{"formula": "MgF₂ (100)/RuSi (100) heterostructure", "xc": "r²SCAN+rVV10 with HSE06 band edges", "valence offset (film less substrate) [eV]": -6.36, "conduction offset (film less substrate) [eV]": 2.58}